First-principles data

Compound & Space group & Functional & Result \\
\hline
AgZnGaS3 & I-42d, #122 & DD-RSH-CAM with spin-orbit coupling & computed band gap 2.96 eV \\
thortveitite-type Cd2V2O7 & - & an optimally tuned hybrid (PBE-based, with a spin-orbit correction) & computed excess of the least direct gap over the band gap, by the optimally tuned hybrid 0.25 eV \\